Task: estimate the the study of a defect (r2SCAN, against HSE06's band edges) result for interstitial Sb in Si2BAs (I-42d).
Answer: mid-gap defect formation energy in the most favourable chemical-potential limit 6.31 eV and interstitial formation energy at mid-gap (elemental reference) 6.31 eV

Q: What does HSE06 with spin-orbit coupling give for SnIn$_{2}$Se$_{4}$ (C2/m, no. 12)?
A: The calculated band gap E$_{g}$ is 0.12 eV.